Simulation summary

Task: estimate the DFT-PBE result for the Sn2CdAu(10-10) surface (P-3m1, trigonal) (thickness t = 15.6 Å) (remark: doubtful: it includes the strain energy of another functional's geometry).
Answer: surface energy per unit area 0.55 J m⁻²

Q: What does DFT-r2SCAN give for the AlZnScO4(11-20) surface (R3m, rhombohedral) (thickness t = 6.4 Å) (remark: doubtful: it includes the strain energy of another functional's geometry)?
A: The surface energy per unit area is 1.30 J m⁻².

Task: estimate the DFT-r2SCAN result for the (100) surface of LiLaBi2 (P4/nmm) (4.5 Å film) (remark: doubtful: it includes the strain energy of another functional's geometry).
Answer: surface energy per unit area 0.61 J m⁻²

Task: estimate the DFT-r2SCAN result for the ScLiO2(001) surface (P41212, tetragonal) (thickness t = 9.9 Å).
Answer: surface energy per unit area 1.35 J m⁻²

Task: estimate the DFT-PBEsol result for the (10-10) surface of VMoN2 (P-3m1) (4.8 Å film).
Answer: surface energy per unit area 2.34 J m⁻²

Task: estimate the PET-OMAD-S (machine-learned potential) result for the Au2Ag(010) surface (Immm, orthorhombic) (thickness t = 6.1 Å).
Answer: surface energy per unit area 1.20 J m⁻²

Task: estimate the EAM (force field) result for the (100) surface of PdAu (P4/nmm) (8.6 Å film).
Answer: surface energy per unit area 1.43 J m⁻²

Q: What does SevenNet-0 (machine-learned potential) give for the Ni2MgO3(10-10) surface (P-3m1, trigonal) (thickness t = 10.3 Å)?
A: The surface energy per unit area is 2.28 J m⁻².

Task: estimate the rev-vdW-DF2 result for the AlBN2(11-20) surface (R3m, rhombohedral) (thickness t = 5.7 Å) (remark: doubtful: it includes the strain energy of another functional's geometry).
Answer: surface energy per unit area 1.11 J m⁻²

Task: estimate the DFT-PBEsol result for the GeSiCSn(11-20) surface (P3m1, trigonal) (thickness t = 3.7 Å).
Answer: surface energy per unit area 0.85 J m⁻²

Q: What does DFT-r2SCAN give for the InBNSb(11-20) surface (R3m, rhombohedral) (thickness t = 5.4 Å)?
A: The surface energy per unit area is 0.60 J m⁻².

Q: What does DFT-r2SCAN give for the L12 Al3Sc(111) surface (thickness t = 14.1 Å) (remark: doubtful: it includes the strain energy of another functional's geometry)?
A: The surface energy per unit area is 1.33 J m⁻².

Task: estimate the DFT-r2SCAN result for the HfZrO4(010) surface (Pmmn, orthorhombic) (thickness t = 3.5 Å).
Answer: surface energy per unit area 1.08 J m⁻²

Task: estimate the rev-vdW-DF2 result for the AuScGe(11-20) surface (P63mc, hexagonal) (thickness t = 6.5 Å) (remark: doubtful: it includes the strain energy of another functional's geometry).
Answer: surface energy per unit area 1.48 J m⁻²

Q: What does DFT-PBEsol give for the Zn2MgCd3O6(10-10) surface (P31m, trigonal) (thickness t = 5.1 Å)?
A: The surface energy per unit area is 0.82 J m⁻².

Q: What does DFT-PBE give for the PdNi(11-20) surface (R-3m, rhombohedral) (thickness t = 4.0 Å)?
A: The surface energy per unit area is 1.72 J m⁻².

Task: estimate the AM05 result for the Mn2BaAs2(101) surface (I4/mmm, tetragonal) (thickness t = 7.5 Å) (remark: not the ground state; doubtful: it includes the strain energy of another functional's geometry).
Answer: surface energy per unit area 1.02 J m⁻²

Q: What does PET-OMAD-S (machine-learned potential) give for the (100) surface of La3Sc (Imm2) (3.6 Å film)?
A: The surface energy per unit area is 0.97 J m⁻².

Task: estimate the SevenNet-l3i5 (machine-learned potential) result for the MnNaP(100) surface (P4/nmm, tetragonal) (thickness t = 3.8 Å).
Answer: surface energy per unit area 0.86 J m⁻²

Q: What does DFT-PBE give for the MnP-type PdGe(010) surface (Pnma, orthorhombic) (thickness t = 5.4 Å) (remark: doubtful: it includes the strain energy of another functional's geometry)?
A: The surface energy per unit area is 1.06 J m⁻².

Q: What does DFT-r2SCAN give for the chalcopyrite CdGeAs2(110) surface (I-42d, tetragonal) (thickness t = 12.6 Å)?
A: The surface energy per unit area is 0.58 J m⁻².

Task: estimate the DFT-PBE result for the (010) surface of TaWMo (Cmmm) (13.5 Å film).
Answer: surface energy per unit area 2.96 J m⁻²

Q: What does PBE+rVV10L give for the NaCl-type ScSb(001) surface (thickness t = 17.6 Å) (remark: doubtful: it includes the strain energy of another functional's geometry)?
A: The surface energy per unit area is 0.71 J m⁻².

Q: What does DFT-PBEsol give for the (100) surface of Pd2SnGe (Pmn21) (7.1 Å film) (remark: doubtful: it includes the strain energy of another functional's geometry)?
A: The surface energy per unit area is 1.36 J m⁻².

Task: estimate the optB88-vdW result for the NiPtGeSi(010) surface (P21/m, monoclinic) (thickness t = 5.3 Å) (remark: doubtful: it includes the strain energy of another functional's geometry).
Answer: surface energy per unit area 1.63 J m⁻²

Task: estimate the MACE-MPA-0 (machine-learned potential) result for the SnPbS2(10-10) surface (R-3m, rhombohedral) (thickness t = 4.8 Å).
Answer: surface energy per unit area 0.18 J m⁻²

Task: estimate the MACE-MPA-0 (machine-learned potential) result for the CuNiCo(110) surface (I4mm, tetragonal) (thickness t = 3.5 Å).
Answer: surface energy per unit area 1.98 J m⁻²

Task: estimate the DFT (LDA) result for the (100) surface of CoB (Pnma) (5.1 Å film) (remark: doubtful: it includes the strain energy of another functional's geometry).
Answer: surface energy per unit area 3.95 J m⁻²

Task: estimate the DFT-PBE result for the Mg2SO(110) surface (P4/mmm, tetragonal) (thickness t = 19.4 Å).
Answer: surface energy per unit area -0.22 J m⁻²

Q: What does DFT-PBE give for the Ga2PSb(11-20) surface (R3m, rhombohedral) (thickness t = 6.2 Å)?
A: The surface energy per unit area is 0.49 J m⁻².

Q: What does DFT-PBE give for the Zr2Hf3N5(100) surface (C2/m, monoclinic) (thickness t = 18.6 Å)?
A: The surface energy per unit area is 2.42 J m⁻².

Task: estimate the DFT-PBE result for the Hf2CN(010) surface (C2/m, monoclinic) (thickness t = 4.9 Å).
Answer: surface energy per unit area 3.34 J m⁻²